Task: estimate the GGA-PBEsol result for Ag3Cd (Pm-3m) (remark: without LO-TO splitting).
Answer: highest zone-center phonon 163 cm⁻¹

Q: What does HSE06+BSE give for CaOF (C2/m) (+3.6% biaxial strain in the (001) plane, other dimensions held)?
A: The binding energy of the lowest direct exciton is 3.430 eV.

Task: estimate the HSE result for Sn₃Si₃P₈ (Pm, no. 6).
Answer: calculated band gap 0.00 eV

Q: What does GGA-PBEsol give for Be₅STe₄ (Imm2, no. 44)?
A: The density is 4.793 g/cm³, the mean distance to the nearest neighbour is 2.298 Å, the lattice constant a is 3.869 Å, the lattice constant b is 19.35 Å, the lattice constant c is 5.436 Å and the mean distance from the Be site to its 4 nearest neighbours is 2.369 Å.